Calculated properties

SnPb3Se3Te (Pm)
functional: HSE06@PBE
remark: doubtful: the step to a band edge, which was taken from another method's bands, may not hold here
theoretical direct band gap: 0.453 eV

BaAl2TiO6 (P4/mmm)
functional: HSE06
theoretical direct band gap: 1.726 eV

ordered In0.5Ga0.5P0.75As0.25 (Pmm2)
functional: HSE06@PBE
theoretical direct band gap: 1.309 eV

SnBi2Te4, freestanding sheet
functional: WC
theoretical direct band gap: 0.892 eV

Mo4Se7Te (Pm), +1.5% biaxial strain in the (001) plane
functional: PBE+SOC
theoretical direct band gap: 1.008 eV

ordered In0.5Ga0.25Al0.25P (R3m)
functional: r2SCANh
theoretical direct band gap: 1.868 eV

MoSSe (P3m1), -1.5% (0001) biaxial strain
functional: LDA
theoretical direct band gap: 1.099 eV

Ag2S (Cmcm), +1.2% biaxial strain in the (100) plane
functional: PBEsol
theoretical direct band gap: 0.959 eV
measured: unstrained Ag2S (P21/c): band gap 1.1 eV (approximate value)

wurtzite MgS (P63mc)
functional: PBEsol+U
theoretical direct band gap: 3.317 eV

HfTiS4 (P-3m1)
functional: r2SCAN+D3(BJ)
theoretical direct band gap: 0.716 eV

CaSrSn2O6 (P4/mmm), at 3 GPa
functional: HSE06@PBE
theoretical direct band gap: 4.029 eV

ordered AlP0.25As0.5Sb0.25 (Pmm2), +2.4% [100] uniaxial strain
functional: GW (G0W0@PBE)
theoretical direct band gap: 1.503 eV